According to r²SCAN, LaRhHg (space group Cmcm) has an ε2^inter(0.5 eV) of 50, an ε2^inter(0.75 eV) of 55, an ε2^inter(1 eV) of 41, an ε2^inter(1.25 eV) of 32, an ε2^inter(1.5 eV) of 21 and an ε2^inter(2 eV) of 21.
According to r2SCAN+rVV10, AgAuTeSe₃ (space group P2₁/m) has an ε2^inter(3 eV) of 14 and an ε2^inter(5 eV) of 7.9.